First-principles data

r²SCAN gives the 155Gd Mössbauer spectrum of Ru2GdSiP (I4mm) a Gd IS (vs. SmPd3 source) of 0.49 mm/s, a Gd quadrupole coupling constant of -6.15 mm/s, a principal EFG component Vzz at the Gd site of -14.0 ×10²¹ V/m² and a ηQ(Gd) of 0.01.

r²SCAN gives the 155Gd Mössbauer spectrum of LiGdNiPb (F-43m) a Gd IS (vs. SmPd3 source) of 0.39 mm/s, a Gd quadrupole coupling constant of -0.06 mm/s, a principal EFG component Vzz at the Gd site of -0.141 ×10²¹ V/m² and a ηQ(Gd) of 0.00.

r²SCAN predicts that the 155Gd Mössbauer spectrum of Ra2GdUO6 (Fm-3m) has a Gd IS (vs. SmPd3 source) of 0.44 mm/s and a Gd quadrupole coupling constant of 0.00 mm/s.

r²SCAN predicts that the 155Gd Mössbauer spectrum of RbK2GdAs2O8 (P-3m1) has a Gd IS (vs. SmPd3 source) of 0.55 mm/s, a Gd quadrupole coupling constant of 0.81 mm/s, a principal EFG component Vzz at the Gd site of 1.84 ×10²¹ V/m² and a ηQ(Gd) of 0.00.

r²SCAN gives the 155Gd Mössbauer spectrum of GdReB4 (Pbam) a Gd IS (vs. SmPd3 source) of 0.54 mm/s, a Gd quadrupole coupling constant of -3.02 mm/s, a principal EFG component Vzz at the Gd site of -6.85 ×10²¹ V/m² and a ηQ(Gd) of 0.84.

r²SCAN gives the 155Gd Mössbauer spectrum of WMgGdNaO6 (P2_1) a Gd IS (vs. SmPd3 source) of 0.57 mm/s, a Gd quadrupole coupling constant of -5.05 mm/s, a principal EFG component Vzz at the Gd site of -11.5 ×10²¹ V/m² and a ηQ(Gd) of 0.09.

r²SCAN gives the 155Gd Mössbauer spectrum of AuBiGd2O6 (P-1) a Gd IS (vs. SmPd3 source) of 0.51 mm/s, a Gd quadrupole coupling constant of -3.07 mm/s, a principal EFG component Vzz at the Gd site of -6.97 ×10²¹ V/m² and a ηQ(Gd) of 0.47.

r2SCAN+rVV10 gives the 155Gd Mössbauer spectrum of GdBa2Cl7 (P2_1/c) a Gd IS (vs. SmPd3 source) of 0.57 mm/s, a Gd quadrupole coupling constant of -3.14 mm/s, a principal EFG component Vzz at the Gd site of -7.14 ×10²¹ V/m² and a ηQ(Gd) of 0.75.